First-principles data

r2SCAN gives Ni4Zr2HfGe4 [Immm] (ε_[100] = +1%, uniaxial) an average DOS within approximately ±0.4 eV of the Fermi level of 0.403 states/eV per atom, an elastic strain energy of 1.062 meV per atom and a uniaxial stress σ (positive in tension) of 2.257 GPa.

PET-OMat-S (machine-learned potential) predicts that Zr4TiNbN6 [Amm2] has a lowest Γ-point phonon frequency excluding acoustic modes (imaginary reported as negative) of 120.5 cm^-1.